hexagonal Rh3V in #194
functional: DFT (r2SCAN)
absorption of a small sphere in water (400 to 700 nm): 5.2 μm²/μm³
absorption of a small sphere in water (700 to 1350 nm): 2.0 μm²/μm³

cubic GaRuV6 in #200
functional: DFT (r2SCAN)
absorption of a small sphere in water (400 to 700 nm): 11 μm²/μm³
absorption of a small sphere in water (700 to 1350 nm): 2.8 μm²/μm³